compound	space group	method	mh* (harmonic average over directions) [m0]	G_Hill [GPa]	Young's modulus (Voigt–Reuss–Hill average) [GPa]	C11 [GPa]	C12 [GPa]
NaGaAsH	P63mc	DFT (r2SCAN)	0.223	27.49	66.74	107.9	30.02